Calculations on interstitial H next to interstitial H in zinc-blende AlAs (F-43m) with r2SCAN meta-GGA (remark: at or just beyond a band edge in HSE06) yield a (2−/0) charge transition level above the VBM of 1.91 eV.

With r2SCAN with HSE06 band edges, we obtain for S on C's site in 3C-SiC (F-43m) (in the growth that favours it most) (remark: further charges may be stable) a ΔH_f (E_F = E_VBM + E_g/2) of 1.44 eV.